Calculated properties

amorphous GaZnO_x (Ga/Zn = 1/1), Ga atom (with a share of the trapped electrons; neighbours O at 1.82, 1.90 and 2.00 Å; nearest metal Zn at 2.39 Å; 1.39 Å from the defect) at an O vacancy (charge 0; the missing O was bonded to 2 Ga and 1 Zn; nearest metals Ga at 1.4 Å, Zn at 1.8 Å, Ga at 2.0 Å, Zn at 3.1 Å and Zn at 3.2 Å); DFT (r2SCAN) (remark: a learned potential made the glass); number of s electrons gained within the atom's sphere on introducing the defect: 0.12